Calculated properties

Crystal, Space group, System, Functional, Remark, Surface energy [J/m²], observed
trigonal Te (0001), "P3₁21, No. 152", 4.0 Å film, GGA-PBE, -, 0.39, -
3C-Ag (110), -, 7.1 Å film, revPBE+D3(BJ), doubtful: it includes the strain energy of another functional's geometry, 1.93, Ag (Fm-3m): mean surface energy = 1.14 J/m² (crystal-vapor)
1H-CaAlSi, P-6m2, "(11-20) surface, 6.3 Å film", PET-MAD-S 1.6 (machine-learned potential), -, 1.18, -
AlCu, P-6m2, "(11-20) surface, 8.3 Å film", r²SCAN, -, 1.24, -